Simulation summary

[ωB97M-V//ωB97X-D3(BJ)] the gas-phase ion-pair formation e⁻ + PO(OH)2 → P(OH)2⁺ + O⁻ + e⁻ (remark: not checked against measurements): minimum energy thermochemically required for the reaction at 0 K = 10.86 eV
[ωB97M-V//ωB97X-D3(BJ)] gas-phase ion-pair formation e⁻ + AlH(vinyl) → Al(vinyl)⁺ + H⁻ + e⁻ (remark: not checked against measurements): minimum energy thermochemically required for the reaction at 0 K = 8.87 eV
[CCSD(T)//ωB97X-D3(BJ)] electron-induced dipolar dissociation of gaseous IrCl(NH₂) into IrCl⁺ and NH₂⁻ (remark: not checked against measurements; a ground state's spin is unsure; spin-contaminated): minimum energy thermochemically required for the reaction at 0 K = 11.86 eV
[r2SCAN-D4//ωB97X-D3(BJ)] gas-phase electron-impact dissociative ionization BS + e⁻ → B⁺ + S + 2e⁻ (remark: not checked against measurements): minimum energy thermochemically required for the reaction at 0 K = 14.87 eV